First-principles data

* monoclinic VCrB7C (space group Pm): MACE-MPA-0 (machine-learned potential) formation enthalpy -0.19 eV/atom
* 3C-SiC (space group F-43m): DFT (PBEsol) (remark: doubtful: it includes the strain energy of another functional's geometry) relative energy E_rel (reference: R3m structure) 0.96 meV per atom